First-principles data

| Formula | Space group | Case | Theory | Remark | Result |
|---|---|---|---|---|---|
| HCl* + * → Cl* + H* on Ir(111), with * a surface site | - | - | RPBE//rev-vdW-DF2 | the reactant is unbound in this method, so this means little | reaction barrier measured from the adsorbed reactant 0.06 eV |
| quartz (SiO₂) | P3₂21, trigonal | C-for-O substitution next to an As-for-Si substitution (C_O–As_Si), charge 0, C1 symmetry, atom: the defect's C, with 1 O, 1 Si and 1 As as neighbours | r2SCAN | - | largest principal self-force constant with all other atoms frozen 48.3 eV/Å²; on-site force constant along the intermediate principal axis (all other atoms fixed) 33.1 eV/Å²; on-site force constant along the softest direction (all other atoms fixed) 7.19 eV/Å² |
| monoclinic ZnGaInO₄ | P2/m, monoclinic | N-for-O substitution (N_O), cation-ordered structure, O site coordinated by 3 In + 1 Zn (mean distance 2.12 Å), total magnetic moment 0 μB for q = +5 and 1 μB for q = +4 | HSE06 | it has rearranged away from the named sites; an unsure charge correction; such values missed their lab check | ΔE_rel at q = +5, initial geometry q = +4 1.42 eV; dimensionless Huang–Rhys coupling constant S for the defect relaxing in charge state +5 from its charge +4 geometry 44; effective phonon frequency ħΩ for charge state +5 in the +5/+4 configuration coordinate diagram 29 meV; ΔE_rel at q = +4, initial geometry q = +5 1.60 eV; dimensionless Huang–Rhys coupling constant S for the defect relaxing in charge state +4 from its charge +5 geometry 48; effective phonon frequency ħΩ for charge state +4 in the +5/+4 configuration coordinate diagram 30 meV |
| chlorinated m-HfO₂(-111) with 9.2 Cl/nm² | - | reaction Hf* + 4 Cl* + 3 HCOOH(g) → Hf vacancy + HfCl(HCOO)3(g) + 3 HCl(g) at a top Hf atom (originally bonded to 4 O and 3 Cl), A = 1.31 nm² per surface cell | ωB97M-V//r2SCAN+rVV10 | r2SCAN+rVV10 missed its lab check on which materials etch; includes the strain of a crowded layer; may include a rearrangement of the surface | overall reaction energy, normalised to the number of atoms removed 1.54 eV |
| reaction Co(Cp)* → Co* + (Cp)* on Si-terminated CoSi2(111) | - | - | rev-vdW-DF2 | - | stretched Co-C bond length in the TS geometry (bond breaking) 2.69 Å; magnitude of the imaginary frequency at the transition state in the rigid-slab approximation 23 cm-1; net QTAIM charge on the adsorbate in the transition state -0.60 e; zero-point energy contribution to the forward activation barrier -0.07 eV |
| beta-Si₃N₄ | - | Pt interstitial (Ptᵢ), charge -1, spin 1/2, about C3h symmetry, nucleus: Si with 4 N at 1.76 to 1.78 Å, 2.58 Å from the atom with the most spin, mean of 3 alike | r2SCAN on HSE06 geometries | this charge is never the stable one; the isotropic part lacks core polarization | isotropic HFCC of ²⁹Si 6.45 MHz; ²⁹Si dipolar hyperfine coupling T (A∥ = a_iso + 2T) -2.93 MHz |
| amorphous Ga-Zn oxide (Ga:Zn = 5:1) | - | O atom (bonded to 3 Ga and 1 Zn at 1.84 to 2.29 Å), defect-free, quenched sample 2 | HSE06 on r2SCAN geometries | such values missed their lab check; a learned potential made the glass; the sign means little, as η is near 1 | nuclear quadrupole coupling constant C_Q of ¹⁷O 3.64 MHz |
| hydroxylated bixbyite In₂O₃(111) (3.4 bridging OH/nm²) after adsorption of 0.6 HF/nm² | - | A = 1.78 nm² per surface cell | RPBE//r2SCAN+rVV10 | - | vacuum level shift relative to the unmodified surface, referenced to the electrostatic potential deep in the slab 0.37 eV |
| surface dissociation step N₂(ad) → 2 N(ad) on ruthenium(10-15) | - | - | optB88-vdW//rev-vdW-DF2 | the same calculation in rev-vdW-DF2 missed its lab check | reaction barrier measured from the adsorbed reactant 0.56 eV; saddle-point energy with respect to the gaseous reactant -0.34 eV |
| (111)-oriented silicon in which every top surface atom carries one H atom | - | etch step (*Si)GeHF2 + HF(g) → *SiH + GeHF3(g) (HF breaking the last Ge-Si back bond), 1.15 nm² slab model | HSE06-D3(BJ)//r2SCAN+rVV10 | its k-points omit Γ, so the gap may be too wide | calculated energy gap Eg of the thin slab with its surface states prior to the reaction 1.85 eV; pre-reaction highest occupied energy level of the slab with respect to vacuum -5.75 eV; vacuum-aligned LUMO level of the starting slab -3.90 eV; calculated thin-slab bandgap (transition state, surface states included) 1.86 eV; calculated Eg (thin slab with surface states, after the step, any gaseous product desorbed) 1.85 eV; highest occupied orbital energy ε_HOMO of the slab relative to E_vac (post-step, any volatile product removed) -5.27 eV |
| aqueous reaction in which the ClO⁻ anion oxidizes the silicon–germanium bond of the SiGe model cluster Si(GeH₃)(OH)₂-GeH₃ | - | explicit solvation by 3 extra waters, 1 molar etchant, oxidation in more than one elementary step | ωB97M-V/C-PCM//B3LYP-D4 | this method missed its lab check; the change with temperature is unreliable; ωB97M-V's barriers for Ge and SiGe are far above those from measured etch rates | lg(k/s⁻¹) per bond from Eyring theory at 80 °C and c(etchant) = 1 mol/L 5.5 |
| theta-Al₂O₃ | - | vacant Al site (Va_Al), charge -1, spin 1, on the Al site with 4 O at a mean 1.77 Å, about C2h symmetry, nucleus: Al with 6 O at 1.85 to 2.02 Å, 1.89 Å from the atom with the most spin, mean of 4 alike | r2SCAN on HSE06 geometries | the isotropic part lacks core polarization | a_iso(²⁷Al) -12.4 MHz; b(²⁷Al) = (A∥ − A_iso)/2 0.54 MHz |